DFT results

- Sn3S3Se2Te in P3m1, +1.6% biaxial strain in the (0001) plane: r2SCAN+D3(BJ) perpendicular strain ε⊥ along the (0001) normal -1.559 %
- Fe5Sn in P-3m1, under biaxial strain of -1.5% in the (0001) plane: DFT (PBEsol) perpendicular strain ε⊥ along the (0001) normal 1.259 %
- Pb3Sn2SSe4 in R3m, under biaxial strain of -4.5% in the (0001) plane: r2SCAN meta-GGA perpendicular strain ε⊥ along the (0001) normal 4.651 %
- Fe2Co in P-3m1, under biaxial strain of -2.4% in the (0001) plane: DFT (PBEsol) perpendicular strain ε⊥ along the (0001) normal 1.684 %
- GaAl2As3 in P3m1, under biaxial strain of +2.4% in the (0001) plane: HSE06 hybrid DFT perpendicular strain ε⊥ along the (0001) normal -1.049 %
- Ti3Nb2V2N7 in R3m, under biaxial strain of +2.25% in the (0001) plane: r2SCAN meta-GGA perpendicular strain ε⊥ along the (0001) normal -2.105 %
- Pb2CdSn2S5 in R-3m, +1% biaxial strain in the (0001) plane: HSE06 hybrid DFT perpendicular strain ε⊥ along the (0001) normal -0.991 %
- Sn9Si7 in P3m1, under biaxial strain of -0.75% in the (0001) plane: r2SCAN meta-GGA perpendicular strain ε⊥ along the (0001) normal 0.317 %
- SnZnSSe in P3m1, under biaxial strain of +2% in the (0001) plane: r2SCAN+rVV10 perpendicular strain ε⊥ along the (0001) normal -1.545 %
- BaSrIrMg in R3m, under biaxial strain of -1.2% in the (0001) plane: r2SCAN meta-GGA perpendicular strain ε⊥ along the (0001) normal 0.848 %
- Hf2SSe3 in P3m1, -1% biaxial strain in the (0001) plane: r2SCAN+D3(BJ) perpendicular strain ε⊥ along the (0001) normal 0.443 %
- InB7P6As2 in P3m1, +0.8% biaxial strain in the (0001) plane: r2SCAN+D3(BJ) perpendicular strain ε⊥ along the (0001) normal -0.097 %
- Zr3IrCoNiAl3 in P-6, under biaxial strain of +3.6% in the (0001) plane: r2SCAN meta-GGA perpendicular strain ε⊥ along the (0001) normal -5.407 %
- In2Ga5P6Sb in R3m, +0.75% biaxial strain in the (0001) plane: HSE06 hybrid DFT perpendicular strain ε⊥ along the (0001) normal -0.316 %
- H4MnAs3NS6 in R3, under biaxial strain of +2.25% in the (0001) plane: HSE06 hybrid DFT perpendicular strain ε⊥ along the (0001) normal -1.243 %
- Ga4Al2N3AsP2 in R3, under biaxial strain of +0.8% in the (0001) plane: r2SCAN meta-GGA perpendicular strain ε⊥ along the (0001) normal -0.371 %
- hexagonal La2O2S in P-3m1, +4.5% biaxial strain in the (0001) plane: r2SCAN meta-GGA perpendicular strain ε⊥ along the (0001) normal -3.828 %
- Hf3S5Te in P3m1, under biaxial strain of +3.6% in the (0001) plane: r2SCAN+D3(BJ) perpendicular strain ε⊥ along the (0001) normal -1.748 %
- InMgSb in R3m, under biaxial strain of -1.2% in the (0001) plane: r2SCAN meta-GGA perpendicular strain ε⊥ along the (0001) normal 1.267 %
- PdAu3Sn6 in P3m1, under biaxial strain of -2.4% in the (0001) plane: r2SCAN meta-GGA perpendicular strain ε⊥ along the (0001) normal 2.866 %
- InGa3Al3As7 in R3m, under biaxial strain of -0.75% in the (0001) plane: HSE06 hybrid DFT perpendicular strain ε⊥ along the (0001) normal 0.360 %
- Nb2Sn3SSe9 in P3m1, +4.5% biaxial strain in the (0001) plane: r2SCAN+rVV10 perpendicular strain ε⊥ along the (0001) normal -3.344 %
- MgCd3S2Se2 in R3m, under biaxial strain of +1% in the (0001) plane: HSE06 hybrid DFT perpendicular strain ε⊥ along the (0001) normal -0.799 %
- NbS (niobium monosulfide) in P-6m2, under biaxial strain of +2.25% in the (0001) plane: r2SCAN meta-GGA perpendicular strain ε⊥ along the (0001) normal -1.418 %
- Ta2NbN3 in P-6, under biaxial strain of -1.5% in the (0001) plane: r2SCAN meta-GGA perpendicular strain ε⊥ along the (0001) normal 0.766 %
- MgVBr6 in R-3, under biaxial strain of +1.5% in the (0001) plane: r2SCAN meta-GGA perpendicular strain ε⊥ along the (0001) normal -0.889 %
- RbIn2TiCl6 in R3, under biaxial strain of -1.5% in the (0001) plane: DFT (PBEsol) perpendicular strain ε⊥ along the (0001) normal 2.862 %
- Mo2STe3 in P3m1, under biaxial strain of +2% in the (0001) plane: rev-vdW-DF2 perpendicular strain ε⊥ along the (0001) normal -0.966 %
- SnGe6Se3Te4 in R3m, under biaxial strain of +0.75% in the (0001) plane: r2SCAN+rVV10 perpendicular strain ε⊥ along the (0001) normal -0.894 %
- Cd2Zn5Te7 in R3m, -0.5% biaxial strain in the (0001) plane: r2SCAN meta-GGA perpendicular strain ε⊥ along the (0001) normal 0.323 %
- Zn4AlGaO7 in P63/mmc, under biaxial strain of -1.5% in the (0001) plane: r2SCAN meta-GGA perpendicular strain ε⊥ along the (0001) normal 1.098 %
- Cd5Zn2Se7 in R3m, under biaxial strain of +0.5% in the (0001) plane: HSE06 hybrid DFT perpendicular strain ε⊥ along the (0001) normal -0.389 %